compound  symmetry  system  theory  remark  result
solid Sr(C5Me5)2(thf)2  -  molecular solid, space group: C2/c, formula units per primitive cell: 4  rev-vdW-DF2  -  mean r(Sr–O) 2.595 Å; mean r(Sr–C) 2.862 Å; minimum intermolecular C–H distance 2.38 Å; shortest intermolecular H···H distance 2.17 Å; shortest intermolecular C···C distance 3.37 Å
a shorted capacitor of polar (Pca21) HfO2 (001) between Nb-ended NbN(111) electrodes  -  8 cation planes thick, rock-salt NbN strained to fit the film, abrupt single-domain model, polarization counted from cubic fluorite, planes counted from the interface that the polarization points away from  r2SCAN+rVV10  not checked against measurements  DOS(E_F) of cation plane 1 0.16 per eV per cation; DOS(E_F) of cation plane 2 0.010 per eV per cation; DOS(E_F) of cation plane 3 0.00043 per eV per cation; DOS(E_F) of cation plane 4 4.8e-05 per eV per cation; DOS(E_F) of cation plane 5 5.5e-05 per eV per cation; DOS(E_F) of cation plane 6 0.00074 per eV per cation
ZnRhLa  Pnma, orthorhombic  after r2SCAN structural relaxation, unit cell with b < a < c  PBEsol + Boltzmann transport with a constant mean free path  not checked against measurements  transverse ordinary magnetoresistance Δρ/ρ_0 (three-axis mean, B × mean free path = 100 T·nm) 3.5 %; transverse ordinary magnetoresistance Δρ/ρ_0 (three-axis mean, B × mean free path = 1000 T·nm) 62 %; ordinary (orbital) longitudinal magnetoresistance averaged over three axes at a field–mean-free-path product of 100 T nm 1.6 %; ordinary (orbital) longitudinal magnetoresistance averaged over three axes at a field–mean-free-path product of 1000 T nm 29 %
CH3O(ads) on Mo5Si3(110) with Si termination  -  -  optB88-vdW//rev-vdW-DF2  the same calculation in rev-vdW-DF2 missed its lab check  reaction energy to form it from the gases CH4, H2O and H2 -0.21 eV
Si(100)-(2×1) surface with all dimers doubly occupied by Cl (one per dimer atom)  -  recoil ejection of Cl from the surface, single trajectory, topmost Cl bonded to 1 surface Si atom and given 5.107 eV of kinetic energy along the outward normal, 1.18 nm² supercell, T = 0 K  r2SCAN molecular dynamics  -  kinetic energy of Cl along the surface normal at t = 10.14 fs 4.11 eV; kinetic energy of Cl along the surface normal at t = 22.52 fs 2.72 eV; kinetic energy of Cl along the surface normal at t = 38.04 fs 1.59 eV; kinetic energy of Cl along the surface normal at t = 58.66 fs 0.83 eV; kinetic energy of Cl along the surface normal at t = 82.51 fs 0.54 eV
Cl-terminated Ge(001)-(2×1)  -  neutral Ga atom on Ge's site, A = 1.28 nm² per surface cell  r2SCAN+rVV10  this method missed its lab check  E_seg, 9th → 1st (outermost) layer (negative if favorable) -0.21 eV; ΔE(9→2), negative when favorable 0.11 eV; energy of the atom in the third layer between the dimer rows relative to the ninth layer -0.12 eV; segregation energy from the ninth to the third atomic layer (under a dimer row), negative if favourable 0.20 eV; ΔE_seg (L9 → L4, trough site between dimer rows), <0 favourable -0.06 eV; segregation energy from the ninth to the fourth atomic layer (under a dimer row), negative if favourable 0.11 eV
interstitial O near the interface of amorphous Al2O3 on amorphous InGaZnO4  -  0.8 Å into the amorphous InGaZnO4 from interface 1, bonded to 1 O at charge +2, bonded to 1 Al + 1 Ga + 1 Zn at charge -2  HSE06  one site in one model; includes a wider rearrangement of the stack; the defect moves or rebonds away from this site; not converged with the cell's size; this method missed its lab check  effective correlation energy U for defect charge q = 0 0.40 eV; effective correlation energy U for defect charge q = -1 -1.30 eV
monoclinic (P21/c) ZrO2 with Y on 6.25% of the cation sites and Nb on 6.25% of the cation sites  -  clamped to the polar phase's (001) plane at -2% biaxial strain, in its own lowest orientation, one quasi-random Zr28Y2Nb2O64 cell  PBEsol  not checked against measurements  tr(ε^S)/3 (static, relative) 20.3; out-of-plane static dielectric constant (constant strain, long axis parallel to the film normal, twofold axis perpendicular to it) 16.8; mean optical dielectric constant 5.39; smallest principal component of the clamped static dielectric tensor 16.6; intermediate principal static κ at fixed strain 21.5; largest principal low-frequency dielectric constant, clamped (fixed strain) 22.6